DFT results

GaBN2 (P-4m2) by RPA@r2SCAN (remark: doubtful: the cell and its end members may not have kept one structure) -> energy of mixing ΔE_mix (reference states: BN and GaN, both in space group F4̄3m) 359.0 meV per atom